Computed values

Crystal  System  Method  Remark  Wall energy (negative if stripes are preferred) [meV/Å]  Peak polar displacement between the walls as a share of the uniform layer's
an uncharged 180° domain wall in an SnS-type monolayer of SnS  at +2% strain along the armchair axis with the other axis held, started on a row with an upper metal, two walls per 10 cells  PBEsol  not checked against measurements; the walls overlap; the wall may be at a saddle, and functionals differ widely  12.32  0.84